Calculated properties

LaAgO(100) slab in #129, 6.0 Å thin film
functional: MS0
remark: doubtful: it includes the strain energy of another functional's geometry
E_surf: 0.74 J m⁻²

Zr8NO2 in P-3m1, (10-10) surface, 11.7 Å film
functional: DFT (r2SCAN)
E_surf: 1.59 J m⁻²

WAlO₄(100) slab in #65, 6.3 Å thin film
functional: WC
remark: doubtful: it includes the strain energy of another functional's geometry
E_surf: 2.05 J m⁻²

MnCoGe(101̄0) slab in #189, 10.5 Å thin film
functional: hybrid DFT (HSE06)
remark: doubtful: it includes the strain energy of another functional's geometry
E_surf: 1.59 J m⁻²

VSiSb(100) slab in #129, 3.5 Å thin film
functional: DFT (PBEsol)
E_surf: 1.64 J m⁻²

Pt₃Ag(112̄0) slab in #166, 6.9 Å thin film
functional: DFT (r2SCAN)
E_surf: 1.85 J m⁻²

ScAg₂InO₄(112̄0) slab in #164, 8.1 Å thin film
functional: DFT (PBEsol)
E_surf: 1.01 J m⁻²

MgZn₂F₆(101̄0) slab in #162, 17.7 Å thin film
functional: PBEsol+U
remark: doubtful: it includes the strain energy of another functional's geometry
E_surf: 0.82 J m⁻²

RuRhNi₂(100) slab in #119, 7.2 Å thin film
functional: DFT (PBEsol)
E_surf: 2.99 J m⁻²

HgP₂(100) slab in #33, 19.6 Å thin film
functional: DFT (PBEsol)
E_surf: 0.40 J m⁻²

Y₃IrO(100) slab in #63, 7.3 Å thin film
functional: hybrid DFT (HSE06)
remark: doubtful: it includes the strain energy of another functional's geometry
E_surf: 1.09 J m⁻²

Fe₃B(010) slab in #62, 9.8 Å thin film
functional: hybrid DFT (HSE06)
remark: doubtful: it includes the strain energy of another functional's geometry
E_surf: 2.42 J m⁻²

Mg₃BN₃(0001) slab in #176, 8.9 Å thin film
functional: PBEsol+D3(BJ)
remark: doubtful: it includes the strain energy of another functional's geometry
E_surf: 1.33 J m⁻²

Au₂Ga₂Sn(0001) slab in #194, 6.4 Å thin film
functional: r2SCAN+SOC
E_surf: 0.82 J m⁻²

Cs₂PdSb₂(010) slab in #63, 15.1 Å thin film
functional: LAK
remark: doubtful: it includes the strain energy of another functional's geometry
E_surf: 0.19 J m⁻²

Pd₅Cu₄(110) slab in #139, 17.0 Å thin film
functional: DFT (r2SCAN)
E_surf: 1.67 J m⁻²

KInS(001) slab in #63, 12.0 Å thin film
functional: HISS
remark: doubtful: it includes the strain energy of another functional's geometry
E_surf: 0.21 J m⁻²

RhPtPd₄(001) slab in #12, 4.2 Å thin film
functional: PET-MAD-S 1.6 (machine-learned potential)
E_surf: 1.82 J m⁻²

RhTaO₄(001) slab in #13, 5.1 Å thin film
functional: DFT (PBEsol)
E_surf: 1.59 J m⁻²

LaYRuCu(110) slab in #216, 9.8 Å thin film
functional: DFT (PBEsol)
E_surf: 0.98 J m⁻²

Au₄Cu(110) slab in #139, 8.1 Å thin film
functional: EAM (force field)
E_surf: 1.32 J m⁻²
experiment: Cu0.2Au0.8 (alloy): mean surface energy 1.14 J/m² (1123 K)

Ti4CrAlC2 in P-6m2, (11-20) surface, 4.5 Å film
functional: DFT (r2SCAN)
remark: doubtful: the cells may be in different spin or electronic states, so their differences needn't come from the stated change
E_surf: 2.57 J m⁻²

TaIr(100) slab in #51, 20.6 Å thin film
functional: DFT (PBEsol)
E_surf: 2.61 J m⁻²

HfWSi₂C₄(112̄0) slab in #156, 6.4 Å thin film
functional: DFT (r2SCAN)
E_surf: 1.65 J m⁻²